{"formula": "4H-silicon carbide", "case": "Be_Si, ground-state structure at each charge state q", "xc": "HSE06", "remark": "not checked against measurements", "minimum eigenvalue of the elastic dipole tensor P(q = -2), electron chemical potential at the VBM (positive for a defect that expands the host) [eV]": -3.4, "intermediate principal value of the elastic dipole tensor (positive = expansive) for charge state -2, Fermi level at the VBM [eV]": -3.4, "largest principal value of the elastic dipole tensor in charge state -2 with the Fermi level at the VBM (positive for lattice expansion) [eV]": 4.6}